First-principles data

oxygen interstitial at the Σ75 asymmetric grain boundary (3 -4 0)/(2 -11 10) in face-centered cubic copper, misorientation angle 52.2°, number 3 of 96 candidate sites, most stable first, ranked by a machine-learned force field, solute areal density 1.04 nm⁻²; RPBE (remark: not checked against measurements; may depend on the cell's size); binding energy relative to the solute's most stable bulk Cu site, negative when bound -0.96 eV
O diffusion along the coincidence interface of Cu(111) with bcc Ta(110), surface cell ratio 14:10, misorientation 10.2°, Ta strain ε1 = 3.1%, ε2 = -2.7%; r2SCAN (remark: this method missed its lab check; an idealized interface); ΔE for moving the solute from its most stable bulk Cu site to the segregation site (negative = downhill) -4.23 eV